monoclinic Pt6CoIrSi8 (Cm) by r2SCAN => mean distance from Ir to its 10 nearest neighbours 2.637 Å, mean distance from Co to its 10 nearest neighbours 2.575 Å